Calculated properties

Formula  Space group  Method  Result
cubic CsCdBr3  -  r2SCAN+rVV10  NN Cd–Br separation 2.75 Å; NN Cs–Br separation 3.88 Å
NiTeI2  P21/m  r2SCAN+U+rVV10  NN Ni–Te separation 2.69 Å; NN Ni–I separation 2.70 Å; NN Te–I separation 2.72 Å
BaPdAuGe2  P4/nmm, #129  r2SCAN  NN Pd–Ge separation 2.59 Å; NN Au–Ge separation 2.68 Å; NN Ba–Ge separation 3.43 Å
SrPdAs2  Cmcm, #63  r2SCAN  NN Pd–As separation 2.52 Å; NN Sr–As separation 3.28 Å
ScGeTaO6  P42nm, #102  r2SCAN  NN Ge–O separation 1.89 Å; NN Ta–O separation 1.95 Å; NN Sc–O separation 2.08 Å
A15 Nb3Pb  Pm-3n, #223  r2SCAN  NN Nb–Nb separation 2.68 Å; NN Nb–Pb separation 2.99 Å
AcAgCl4  C2/m, #12  r2SCAN+rVV10  NN Ag–Cl separation 2.68 Å; NN Ac–Cl separation 2.99 Å
Ag4AuZn  Amm2, #38  r2SCAN  NN Ag–Zn separation 2.81 Å; NN Ag–Ag separation 2.83 Å; NN Au–Au separation 2.89 Å
SrFeTeO6  C2, #5  r2SCAN+U  NN Fe–O separation 1.88 Å; NN Te–O separation 1.89 Å; NN Sr–O separation 2.52 Å
Sc11Pd4Al9  Cmmm  r2SCAN  NN Sc–Pd separation 2.66 Å; NN Al–Al separation 2.78 Å; NN Pd–Al separation 2.79 Å; NN Sc–Al separation 2.93 Å
Ru2ZrGa  P4/mmm, #123  r2SCAN  NN Ru–Ga separation 2.66 Å; NN Ru–Zr separation 2.78 Å
La2In3Ge3  Pmmm  r2SCAN  NN In–Ge separation 3.12 Å; NN La–Ge separation 3.12 Å; NN In–In separation 3.25 Å
SrCu5Au7  Imm2, #44  r2SCAN  NN Cu–Cu separation 2.57 Å; NN Cu–Au separation 2.60 Å; NN Sr–Au separation 3.07 Å
La4AuAsTe2  P2/m  r2SCAN+rVV10  NN La–As separation 3.05 Å; NN La–Au separation 3.07 Å; NN La–Te separation 3.23 Å
C3H7ClFN  P21/c  r2SCAN+rVV10  NN H–N separation 1.04 Å; NN C–H separation 1.08 Å; NN C–F separation 1.40 Å; NN H–Cl separation 2.08 Å
CdInF5  C2/c, #15  r2SCAN  NN In–F separation 2.04 Å; NN Cd–F separation 2.14 Å